DFT results

According to revTPSS, tetragonal Fe2YGe2 [No. 139] has a formation energy per atom of -0.53 eV per atom.

According to r2SCAN meta-GGA, cubic SmSrBaSbO6 [No. 216] has a mean atomic volume of 15.3 Å³ per atom.

At the r2SCAN meta-GGA level, the (023) orthorhombic Y4AsS2 surface [No. 63] shows a surface energy γ of 0.86 J m-2.

At the r2SCAN meta-GGA level, the (0001) surface of CaCu5-type LaCu5 [P6/mmm] shows a surface energy γ of 1.35 J m-2.

At the r²SCAN, from the Fermi surface level, tetragonal Pb4KSe5 [No. 87] shows an average unscreened plasma frequency of 2.27 eV.

According to r2SCAN meta-GGA, LuCu2O4 [I41/a] has a magnetic moment of 0.00 μB/atom.

According to r²SCAN's bands fitted to HSE06's (with spin-orbit coupling), Hg2Zn2Te3S [C2] has a HSE06 band gap of the underlying bands, including spin–orbit coupling of 0.84 eV.

According to r2SCAN meta-GGA, delta′-Al3Li has a magnetic moment of 0.00 μB/atom.

According to r2SCAN meta-GGA, the (10-10) hexagonal CeBaN2 surface [No. 194] has a surface energy γ of 0.66 J m-2.

At the r2SCAN meta-GGA level, 2H-stannic sulfide shows an electron-phonon coupling strength calculated with r2SCAN for 0.1 added electrons per atom of 1.16, an Allen-Dynes logarithmic average frequency ω_ln for n-type doping of 0.1 carriers per atom, calculated with r2SCAN of 17.5 meV, a r2SCAN-based critical temperature for superconductivity in anisotropic theory under n-type doping of 0.1 electrons per atom of 19.2 K and a r2SCAN superconducting T_c for n-type doping of 0.1 electrons/atom of 18.9 K.

According to r²SCANh, CuTaO3 [C2/m] has a high-frequency dielectric constant of 4.43, a lowest optical phonon frequency at Γ of 46 cm⁻¹ and a maximum phonon frequency ω_max at Γ (with NAC) of 973 cm⁻¹.

At the r²SCAN+rVV10 level, orthorhombic SnNi5As2 [No. 71] shows a mean atomic volume of 13.2 Å³ per atom.

At the r²SCAN with the coupling to phonons level, hexagonal Zr4InN3 [No. 194] shows a Sommerfeld coefficient γ (r2SCAN, SOC-corrected where applicable) of 6.81 mJ/(mol K²).

At the r2SCAN meta-GGA level, rhombohedral SnLa2Se [No. 166] shows a magnetic moment of 0.00 μB/atom.

According to r²SCAN+rVV10, the (10-1) monoclinic MnNaCl4 surface [No. 15] has a surface energy γ of 0.10 J m-2.

According to phonons at Γ and the response to a field (r²SCAN+rVV10), cubic ordered Ge0.125Si0.875 [No. 215] has a DC dielectric constant specified in the AMSET settings of 12.0.